First-principles data

formula & system & method & remark & result \\
\hline
3-hexyne adsorbed on bare θ-TaN(0001), ending in Ta & molecularly adsorbed at 1.12 per nm² & vdW-DF2 & the same calculation in r2SCAN+rVV10 missed its lab check; the surface is metastable, as it has a lower form & E$_{ad}$ (negative values indicate attraction to the surface) -3.87 eV \\
CH$_3$* on the Mo/N-terminated β-Mo$_2$N(001) surface & - & RPBE//rev-vdW-DF2 & the same calculation in rev-vdW-DF2 missed its lab check & adsorption energy, with more negative values meaning stronger binding -1.65 eV; formation energy referenced to gas-phase CH$_4$ and H$_2$ 0.73 eV \\
Hf(NEtMe)4 adsorbed on bare NiSi(010), in the setting Pnma, whose b is the shortest axis & molecularly adsorbed at 0.44 per nm² & rev-vdW-DF2 & not checked against measurements; the thin slab distorts; the surface is metastable, as it has a lower form & E$_{ad}$ (negative values indicate attraction to the surface) -2.59 eV \\
Ru(EtCp)2 adsorbed on Ge(100)-(2×1), with one Cl on each dimer atom & molecularly adsorbed at 0.78 per nm² & r2SCAN+rVV10 & not checked against measurements; the gap nearly closes, so it's sensitive to the cell and method & E$_{ad}$ (negative values indicate attraction to the surface) -0.70 eV \\
EtOH adsorbed on fluorinated rutile TiO2(110), with 5.2 terminal F and 5.2 bridging F per nm² & molecularly adsorbed at 0.87 per nm² & RPBE-D3//r2SCAN+rVV10 & not checked against measurements; depends on the slab's thickness; the surface is metastable, as it has a lower form & E$_{ad}$ (negative values indicate attraction to the surface) -0.34 eV \\
CH$_3$F on hydroxylated monoclinic ZrO$_2$(-111) with 4.5 bridging OH per nm² & molecularly adsorbed at 0.75 per nm² & rev-vdW-DF2//r2SCAN+rVV10 & not checked against measurements & E$_{ad}$ (negative values indicate attraction to the surface) -0.52 eV \\
H$_2$O adsorbate on a bare m-HfO$_2$(-111) slab & molecularly adsorbed at 0.76 per nm² & RPA@PBEsol//r2SCAN+rVV10 & not checked against measurements; at best metastable, as a reacted form is lower in r2SCAN+rVV10 & E$_{ad}$ (negative values indicate attraction to the surface) -1.23 eV \\
BCl3 adsorbed on bare GaN(10-10) & coverage 1.01 per nm², intact & rev-vdW-DF2//r2SCAN+rVV10 & not checked against measurements; at best metastable, as a reacted form is lower in r2SCAN+rVV10 & E$_{ad}$ (negative values indicate attraction to the surface) -0.50 eV \\
Hf(NEtMe)4 adsorbed on Mo(110), with half a layer of O in threefold hollows (2×1) & molecularly adsorbed at 0.55 per nm² & rev-vdW-DF2 & not checked against measurements; at best metastable, as a reacted form is lower in r2SCAN+rVV10 & E$_{ad}$ (negative values indicate attraction to the surface) -1.80 eV \\
Ti(CH3CH(CH3)O)4 adsorbed on Si-terminated C49-TiSi2(021) (axes a < c < b) & - & rev-vdW-DF2 & this method missed its lab check & adsorption energy, with more negative values meaning stronger binding -1.84 eV; formation energy (reference phases: Ti(s), CH$_4$(g), H$_2$O(g), H$_2$(g)) 2.40 eV \\
O3 adsorbed on bare Pd(111) & coverage 0.95 per nm², intact & vdW-DF2 & the same calculation in r2SCAN+rVV10 missed its lab check; at best metastable, as a reacted form is lower in r2SCAN+rVV10 & E$_{ad}$ (negative values indicate attraction to the surface) -1.81 eV \\
MoOCl4 adsorbed on bare RuO2(110) & coverage 0.85 per nm², intact & vdW-DF2 & the same calculation in r2SCAN+rVV10 missed its lab check; at best metastable, as a reacted form is lower in r2SCAN+rVV10 & E$_{ad}$ (negative values indicate attraction to the surface) -1.95 eV \\